Calculated properties

Task: estimate the r2SCAN result for Sn on the In site (Sn_In) in trigonal InGa3Se3S (space group P3m1, no. 156) (1 in 4) (remark: doubtful: it includes the strain energy of another functional's geometry).
Answer: substitution energy E_sub 1.50 eV

Q: What does PBEsol give for monoclinic InAlO3 (space group C2/m, no. 12)?
A: The softest optical mode frequency at q = 0 (negative if unstable) is 77.20 cm-1, the average high-frequency dielectric constant is 3.698 and the directionally averaged long-wavelength refractive index is 1.923.